Within DFT (r2SCAN), AgIrVO₆ (P-31c) is found to have a theoretical band gap including spin-orbit coupling of 0.00 eV.